Calculated properties

## Ni<sub>3</sub>Cu<sub>2</sub>Al (P-3m1)
r²SCAN results
plasma frequency: 3.75 eV
Fermi velocity v<sub>F</sub> (rms): 3.16 ×10⁵ m/s
electrical resistivity times electron MFP: 13.6 ×10⁻¹⁶ Ω m²
lowest free-carrier plasma energy: 3.59 eV
Drude plasma energy (maximum over directions): 4.05 eV
resistivity × MFP along the best axis: 13.0 ×10⁻¹⁶ Ω m²

## Sc<sub>4</sub>TiSb<sub>5</sub> (I4/mmm)
r²SCAN results
plasma frequency: 2.22 eV
Fermi velocity v<sub>F</sub> (rms): 3.40 ×10⁵ m/s
electrical resistivity times electron MFP: 36.7 ×10⁻¹⁶ Ω m²
lowest free-carrier plasma energy: 2.09 eV
Drude plasma energy (maximum over directions): 2.29 eV
resistivity × MFP along the best axis: 34.5 ×10⁻¹⁶ Ω m²

## Sc<sub>2</sub>MgIr<sub>5</sub>B<sub>2</sub> (P4/mbm)
r²SCAN results
plasma frequency: 3.33 eV
Fermi velocity v<sub>F</sub> (rms): 4.36 ×10⁵ m/s
electrical resistivity times electron MFP: 22.5 ×10⁻¹⁶ Ω m²
lowest free-carrier plasma energy: 2.80 eV
Drude plasma energy (maximum over directions): 4.21 eV
resistivity × MFP along the best axis: 17.2 ×10⁻¹⁶ Ω m²

## BaAl<sub>2</sub> (P6/mmm)
r²SCAN results
plasma frequency: 2.72 eV
Fermi velocity v<sub>F</sub> (rms): 3.86 ×10⁵ m/s
electrical resistivity times electron MFP: 29.0 ×10⁻¹⁶ Ω m²
lowest free-carrier plasma energy: 1.54 eV
Drude plasma energy (maximum over directions): 3.14 eV
resistivity × MFP along the best axis: 22.1 ×10⁻¹⁶ Ω m²

## Hf<sub>2</sub>TiNi<sub>2</sub>Pt<sub>2</sub>As<sub>4</sub> (Pm)
r²SCAN results
plasma frequency: 1.13 eV
Fermi velocity v<sub>F</sub> (rms): 1.76 ×10⁵ m/s
electrical resistivity times electron MFP: 71.5 ×10⁻¹⁶ Ω m²
lowest free-carrier plasma energy: 0.66 eV
Drude plasma energy (maximum over directions): 1.37 eV
resistivity × MFP along the best axis: 49.7 ×10⁻¹⁶ Ω m²

## SrCa3Pd (Pm-3m)
r²SCAN results
plasma frequency: 3.37 eV
Fermi velocity v<sub>F</sub> (rms): 5.93 ×10⁵ m/s
electrical resistivity times electron MFP: 26.8 ×10⁻¹⁶ Ω m²
degree of transport spin polarisation: -41 %

## CrTaS<sub>4</sub> (P2/m)
r²SCAN+rVV10 results
plasma frequency: 0.50 eV
Fermi velocity v<sub>F</sub> (rms): 2.20 ×10⁵ m/s
electrical resistivity times electron MFP: 475 ×10⁻¹⁶ Ω m²
lowest free-carrier plasma energy: 0.23 eV
Drude plasma energy (maximum over directions): 0.73 eV
resistivity × MFP along the best axis: 262 ×10⁻¹⁶ Ω m²

## Sr<sub>2</sub>MgAg<sub>3</sub>Al<sub>4</sub> (P-4m2)
r²SCAN results
plasma frequency: 5.38 eV
Fermi velocity v<sub>F</sub> (rms): 6.92 ×10⁵ m/s
electrical resistivity times electron MFP: 12.2 ×10⁻¹⁶ Ω m²
lowest free-carrier plasma energy: 4.49 eV
Drude plasma energy (maximum over directions): 5.77 eV
resistivity × MFP along the best axis: 10.3 ×10⁻¹⁶ Ω m²